We ran r2SCAN on TiB₂ in the amorphous state (nonmagnetic calculation, bond cutoff 0.45 Å above the sum of the covalent radii) (remark: a learned potential made the glass) and found that its mean B-B distance is 1.78 Å, its mean B-Ti distance is 2.41 Å and its mean Ti-Ti distance is 3.10 Å. When amorphous ZrB2 (without spin, neighbours within 0.45 Å of the summed covalent radii) is calculated with r2SCAN (remark: a learned potential made the glass), the mean B-B distance is 1.78 Å, the mean B-Zr distance is 2.59 Å and the mean Zr-Zr distance is 3.35 Å.